Computed values

compound  system  theory  remark  result
gas-phase dissociative ionization e⁻ + GaMe2(NMe3) → GaMe2 + NMe3⁺ + 2 e⁻  -  r2SCAN-D4//ωB97X-D3(BJ)  not checked against measurements  thermochemical onset at 0 K 8.24 eV
B1 MgO  magnesium-site silver, lowest-energy configuration for each charge state  DD-r2SCAN  not checked against measurements  relaxation volume at charge -1, Fermi level at the top of the valence band 11.9 Å³; relaxation volume in charge state -1 with the Fermi level at the conduction band minimum 1.5 Å³; sensitivity of the defect formation energy to biaxial tensile strain in the (001) plane, charge state -1, electron chemical potential at the VBM -188 meV/%; formation energy change per unit tensile strain under [110] uniaxial stress, q = -1, E_F at the valence band maximum -88 meV/%
Mo(CO)5* on Mo(110)  -  rev-vdW-DF2  -  shortest Mo_ads–Mo_surf distance 2.62 Å; closest C(ads)–Mo(surf) contact 2.07 Å; closest O(ads)–Mo(surf) contact 2.10 Å; longest Mo–C bond in the adsorbed species 2.62 Å; length of the Mo–O bond in the adsorbed state 2.28 Å; longest C–O bond in the adsorbed species 1.36 Å
wurtzite ZnO  complex of zinc-site magnesium and a vacancy on the zinc sublattice, charge 0, spin 1, about C1 symmetry, nucleus: Mg with 4 O at 1.89 to 1.98 Å, part of the defect, 3.33 Å from the atom with the most spin  HSE  the isotropic part lacks core polarization  smallest-magnitude principal value of the ²⁵Mg hyperfine tensor 0.02 MHz; ²⁵Mg principal hyperfine coupling constant of intermediate magnitude 0.15 MHz; principal value of A(²⁵Mg) with the greatest magnitude 0.20 MHz